DFT results

Crystal & Symmetry & System & Theory & Remark & Result \\
\hline
monoclinic hafnium dioxide & P2_1/c & Ti–N complex (Ti_Hf–N_O), charge 0, spin 1/2, on the O site with 3 Hf at a mean 2.08 Å, about C1 symmetry, nucleus: O with 3 Hf at 2.04 to 2.14 Å, 2.8 Å from the atom with the most spin & HSE06 hybrid DFT & this charge is never the stable one & isotropic hyperfine interaction with the oxygen-17 nucleus -6.10 MHz; A_dip(¹⁷O) (A∥ = A_iso + 2A_dip) -4.02 MHz; ¹⁷O quadrupole coupling constant -0.66 MHz; asymmetry parameter of the electric-field-gradient (EFG) tensor 0.79; spin density integrated over the atom's Voronoi cell 0.023 electrons; integrated s spin density inside the atomic PAW sphere 0.001 electrons \\
bilayer of H-WSTe (Te-W-S from the bottom) on H-WSTe (S-W-Te from the bottom) in AbA BaB stacking & - & bottom-up stacking notation, uppercase anions & rev-vdW-DF2 & not checked against measurements & valence band maximum with respect to the top-surface vacuum level -5.919 eV; E_C − E_vac,top -4.880 eV \\
bare AlN(10-10) & - & ordered monolayer of the thiol C10H5F17S (R-SH → RS* + H*, R = 1H,1H,2H,2H-perfluorodecyl, H* on a surface anion), 2.16 molecules per nm², 1 per cell & BEEF-vdW on rev-vdW-DF2 geometries & not checked against measurements & ΔE_rxn per molecule (vs uncoated surface + gas, negative if favourable) -3.49 eV \\
RuSi & Pm-3m & Cu on Si's site, rich limits set by the pure elements or spontaneous vacancies, ignoring other compounds & optB86b-vdW on r2SCAN geometries & not checked against measurements; may not be converged with the cell's size & solution energy of Cu under Ru-rich conditions, relative to bulk Cu 0.11 eV; solution energy of Cu under Si-rich conditions, relative to bulk Cu 0.71 eV \\
amorphous In-Ga-Zn-O (In:Ga:Zn = 3:2:1) & - & H atom (of a hydroxyl; nearest O at 0.996 and 1.68 Å; its O has Ga at 2.02 Å (which has 5 O), In at 2.16 Å (5 O), In at 2.27 Å (6 O)) at an O vacancy holding two H (charge +2; as one H on metal and a hydroxyl; the missing O was bonded to 2 In, 1 Ga and 1 Zn; nearest metals Zn at 1.8 Å, Ga at 1.9 Å, In at 2.8 Å, In at 2.8 Å and In at 3.2 Å) & HSE06 on r2SCAN geometries & such values missed their lab check, which had only other elements; a learned potential made the glass & ²H C_Q 0.199 MHz; EFG tensor asymmetry 0.06 \\
low-density a-InGaZnO4 model with ρ = 4.75 g·cm⁻³ & - & O atom (bonded to 1 In, 1 Ga and 1 Zn; 2.98 Å from the defect) at an O vacancy holding two H (charge 0; as two H on metals; the missing O was bonded to 1 In and 3 Zn; nearest metals Zn at 1.8 Å, In at 1.9 Å, Zn at 2.0 Å, Zn at 3.2 Å and Zn at 3.2 Å) & LAK on r2SCAN geometries & such values missed their lab check; a learned potential made the glass; includes a lasting rearrangement of the glass & ¹⁷O quadrupolar coupling constant C_Q 3.89 MHz \\
reaction Cu(hfac)2(g) + 7/3 Al(C2H5)3(g) → CuAl2(s) + 1/3 Al(C2H5)2(hfac)(g) + CF2CCHCCF(g) + 19/3 C2H4(g) + 10/3 CO(g) + 7 HF(g) & - & hfac: hexafluoroacetylacetonate & r2SCAN+rVV10//rev-vdW-DF2 & this method missed its lab check, putting depositions too far uphill & reaction energy without zero-point or thermal corrections 10.78 eV; ΔG_rxn (200 °C, each gas at 1 bar) -0.74 eV; ΔG_rxn (300 °C, each gas at 1 bar) -2.94 eV; ΔG_rxn (400 °C, each gas at 1 bar) -5.12 eV \\
the reaction Ni(CH2CHCH2)2* → Ni(CH2CHCH2)(CH2CHCH)* + H* on Si-terminated NiSi2(111) precovered with 7.8 Cl per nm² & - & 1.15 nm² cell & r2SCAN+rVV10//rev-vdW-DF2 & the same calculation in rev-vdW-DF2 missed its lab check on clean surfaces' barriers; it may split as it lands; the surface itself rearranges; the layer rearranges into a higher form than its reference, and a lower one may exist & activation barrier relative to the adsorbed reactant 2.24 eV \\
gas-phase abstraction Ru(CH2CHCH2)2(cod) + CH3 → Ru(cyclo[CH2CH2CHCHCH2CHCHCH])(CH2CHCH2)2 + CH4 & - & cod: 1,5-cyclooctadiene & ωB97M-V//ωB97X-D3(BJ) & - & Eckart tunneling coefficient of the highest-lying transition state at 100 °C 5.8; Eckart tunneling coefficient of the highest-lying transition state at 200 °C 2.9; Eckart tunneling coefficient of the highest-lying transition state at 300 °C 2; Eckart tunneling coefficient of the highest-lying transition state at 400 °C 1.7 \\
second transition state in the aqueous oxidation of the Si-H bond of Si-H at a corner of a ten-atom cage cut from silicon and capped with H, as on a (111) face (a cluster model of silicon) by H2O2 with F⁻ & - & 3 further explicit waters, etchant at 1 mol/L, its parts already together, multistep oxidation; at this point: H-O forms, Si-H breaks, O-O breaks and H transfer & B3LYP-D4/C-PCM & - & length of the Si–H bond to the leaving group 1.566 Å; magnitude of the imaginary wavenumber 683 cm-1 \\
single Cu adatom on monolayer h-BN under 1.5% of biaxial tension & - & - & transition-state theory on PBEsol with r2SCAN+rVV10's prefactor & the same calculation in r2SCAN+rVV10 missed its lab check on barriers & per-path rate constant for hopping in the lowest-barrier direction at 25 °C 1.3e+10 s⁻¹; per-path rate constant for hopping in the lowest-barrier direction at 100 °C 3.4e+10 s⁻¹ \\
an O vacancy near the interface of amorphous SiO2 on β-Ga2O3(-201) & - & 1.0 Å into the β-Ga2O3 from interface 1 & r2SCAN meta-GGA & one site in one model; shallow levels aren't counted & thermodynamically stable charge state with Fermi level at the valence band edge of β-Ga2O3 2 e; equilibrium charge state for E_F at E_C of β-Ga2O3 0.00 e \\
scission of surface-bound Mo(C6H6)2 into surface-bound Mo(C6H6) and C6H6 on Mo(321) predosed with O to 10.8 atoms/nm² & - & A = 1.67 nm² & r2SCAN+rVV10//rev-vdW-DF2 & the same calculation in rev-vdW-DF2 missed its lab check on clean surfaces' barriers; the barrier may be far too high, as the top wasn't joined to the reactant; no saddle, as the path falls straight to the products & E_a,app along the proposed path (gas-phase reactant as reference) 0.66 eV \\
wurtzite gallium(III) nitride & - & Mo at an interstitial site, charge +2, spin 1, about Cs symmetry, nucleus: N with 3 Ga at 1.93 to 1.96 Å and 1 Mo at 2.08 Å, 2.08 Å from the atom with the most spin & DD-PBE0 on HSE06 geometries & - & isotropic hyperfine parameter A_iso of ¹⁴N 0.73 MHz; ¹⁴N anisotropic hyperfine constant b (A∥ = a + 2b) -1.90 MHz; C_Q(¹⁴N) -1.39 MHz; spin density integrated over the atom's Voronoi cell 0.152 electrons \\
near-interfacial O_i defect in an a-HfO2/a-InGaZnO4 stack & - & 0.8 Å into the amorphous InGaZnO4 from interface 2, bonded to 1 Hf + 1 In + 1 O at charge +1, bonded to 1 Ga + 2 Hf at charge -2 & r2SCAN meta-GGA & one site in one model; the glass itself may hold the carrier; the same calculation in HSE06 missed its lab check & (+1/0) charge transition level above the VBM of amorphous InGaZnO4 0.72 eV \\
hydroxylated (1-102) surface of α-Al2O3 at OH coverages of 4.1 nm⁻² (terminal) and 4.1 nm⁻² (bridging) & - & band of the O-H stretch of OH bonded to Al and Hf (the higher in wavenumber of 2 such; one mode per cell) at the reacting site after the step O-H* + HfCl4 → O-HfCl3* + HCl, simulation cell of 1.2 nm² & DFT (PBEsol) & not checked against measurements; the product may have lower forms & absolute IR intensity A per cell (E-field perpendicular to the surface) 7.2 km/mol \\